Calculated properties

formula & functional & remark & result \\
\hline
amorphous In56Mg24Si20 oxide & r²SCAN+rVV10 & a learned potential made the glass & volumetric mass density 5.29 g/cc \\
amorphous AsPSe (atomic ratio As:P:Se = 13:9:78) & r²SCAN+rVV10 & a learned potential made the glass & mass per unit volume 4.113 g/cc; elastic modulus 12.809 GPa; average CN 2.227; average bond length 2.365 angstrom; energy of formation ΔE$_f$ 0.033 eV atom⁻¹ \\
amorphous SbTe (atomic ratio Sb:Te = 21:79) & a learned potential & - & density (d) 6.067 g/cc; atomic number density 28.910 atoms/nm³; mean coordination number (MCN) 3.050 \\
amorphous ZrCuMoN (atomic ratio Zr:Cu:Mo:N = 31:27:26:16) & r2SCAN meta-GGA & a learned potential made the glass & volumetric mass density 7.88 g/cc \\
amorphous SiTe (atomic ratio Si:Te = 39:61) & r²SCAN+rVV10 & a learned potential made the glass & volumetric mass density 4.30 g/cc \\
amorphous Al$_{27.3}$Hf$_{10.6}$O$_{62.1}$ & r²SCAN+rVV10 & a learned potential made the glass & mass per unit volume 5.448 g/cc; elastic modulus 164.414 GPa; mean cationic coordination number ⟨CN⟩ 5.167; average bond length 1.921 angstrom; energy of formation ΔE$_f$ -3.371 eV atom⁻¹ \\
amorphous Si$_{18.5}$Ge$_{9.1}$Sr$_{8.7}$O$_{63.8}$ & r²SCAN+rVV10 & a learned potential made the glass & mass per unit volume 3.324 g/cc; elastic modulus 63.841 GPa; mean cationic coordination number ⟨CN⟩ 4.773; average bond length 1.994 angstrom; energy of formation ΔE$_f$ -2.740 eV atom⁻¹ \\
amorphous FeNiSiB (atomic ratio Fe:Ni:Si:B = 57:14:7:22) & r2SCAN meta-GGA & a learned potential made the glass & mass per unit volume 7.196 g/cc; average CN 12.07; average bond length 2.443 angstrom; energy of formation ΔE$_f$ -0.049 eV atom⁻¹ \\
amorphous Si$_{24.5}$Mg$_{13.2}$O$_{62.3}$ & a learned potential & - & density (d) 2.453 g/cc; atomic number density 73.641 atoms/nm³; mean cationic coordination number 4.219 \\
amorphous AsSbTe (atomic ratio As:Sb:Te = 11:19:70) & r²SCAN+rVV10 & a learned potential made the glass & mass per unit volume 5.805 g/cc; elastic modulus 20.881 GPa; average CN 2.533; average bond length 2.837 angstrom; energy of formation ΔE$_f$ 0.058 eV atom⁻¹ \\
amorphous GeSiSbSe (atomic ratio Ge:Si:Sb:Se = 18:25:8:49) & r²SCAN+rVV10 & a learned potential made the glass & mass per unit volume 4.037 g/cc; elastic modulus 26.517 GPa; average CN 2.943; average bond length 2.409 angstrom; energy of formation ΔE$_f$ -0.200 eV atom⁻¹ \\
amorphous Zr$_{18.2}$Ta$_{11.3}$Ti$_{1.9}$O$_{68.6}$ & r²SCAN+rVV10 & a learned potential made the glass & mass per unit volume 6.349 g/cc; elastic modulus 115.584 GPa; mean cationic coordination number ⟨CN⟩ 6.226; average bond length 2.069 angstrom; energy of formation ΔE$_f$ -3.387 eV atom⁻¹ \\
amorphous La$_{31.2}$Si$_{7.3}$O$_{61.5}$ & r²SCAN+rVV10 & a learned potential made the glass & volumetric mass density 5.78 g/cc \\
amorphous TiO$_2$ & r²SCAN+rVV10 & a learned potential made the glass & volumetric mass density 3.95 g/cc \\
amorphous AsSbSe (atomic ratio As:Sb:Se = 14:40:46) & r²SCAN+rVV10 & a learned potential made the glass & mass per unit volume 5.303 g/cc; elastic modulus 22.078 GPa; average CN 2.670; average bond length 2.653 angstrom; energy of formation ΔE$_f$ -0.109 eV atom⁻¹ \\
amorphous Si$_{18.9}$K$_{11.3}$P$_{7.5}$O$_{62.3}$ & r²SCAN+rVV10 & a learned potential made the glass & volumetric mass density 2.33 g/cc \\
amorphous InGeAsS (atomic ratio In:Ge:As:S = 6:23:20:51) & r²SCAN+rVV10 & a learned potential made the glass & volumetric mass density 3.58 g/cc \\
amorphous Zn$_{22}$In$_{14.7}$Si$_{6.5}$O$_{56.9}$ & r²SCAN+rVV10 & a learned potential made the glass & mass per unit volume 5.588 g/cc; elastic modulus 94.445 GPa; mean cationic coordination number ⟨CN⟩ 4.649; average bond length 2.010 angstrom; energy of formation ΔE$_f$ -1.910 eV atom⁻¹ \\
a-SiYBO$_x$N$_y$ (Si:Y:B = 52:40:8, O:N = 49:51) & r²SCAN+rVV10 & a learned potential made the glass & mass per unit volume 3.902 g/cc; elastic modulus 124.587 GPa; mean cationic coordination number ⟨CN⟩ 4.842; average bond length 2.038 angstrom; energy of formation ΔE$_f$ -2.306 eV atom⁻¹ \\
amorphous GeTeSe (atomic ratio Ge:Te:Se = 27:40:33) & r²SCAN+rVV10 & a learned potential made the glass & mass per unit volume 4.875 g/cc; elastic modulus 19.121 GPa; average CN 2.577; average bond length 2.537 angstrom; energy of formation ΔE$_f$ -0.058 eV atom⁻¹ \\
amorphous Hf$_{23.2}$Al$_{16.8}$O$_{36.6}$N$_{23.4}$ & r²SCAN+rVV10 & a learned potential made the glass & mass per unit volume 7.632 g/cc; elastic modulus 164.803 GPa; mean cationic coordination number ⟨CN⟩ 5.234; average bond length 2.035 angstrom; energy of formation ΔE$_f$ -2.696 eV atom⁻¹ \\
amorphous Al$_{13.9}$Hf$_{13.9}$Y$_{13.1}$O$_{40.1}$N$_{18.9}$ & r²SCAN+rVV10 & a learned potential made the glass & mass per unit volume 6.295 g/cc; elastic modulus 142.241 GPa; mean cationic coordination number ⟨CN⟩ 5.351; average bond length 2.114 angstrom; energy of formation ΔE$_f$ -2.919 eV atom⁻¹ \\
amorphous Si57Al34Y9 oxide & r²SCAN+rVV10 & a learned potential made the glass & mass per unit volume 2.813 g/cc; elastic modulus 81.633 GPa; mean cationic coordination number ⟨CN⟩ 4.279; average bond length 1.771 angstrom; energy of formation ΔE$_f$ -3.093 eV atom⁻¹ \\
amorphous GeSbTe (atomic ratio Ge:Sb:Te = 38:15:47) & r²SCAN+rVV10 & a learned potential made the glass & mass per unit volume 5.633 g/cc; elastic modulus 28.973 GPa; average CN 2.987; average bond length 2.734 angstrom; energy of formation ΔE$_f$ 0.066 eV atom⁻¹ \\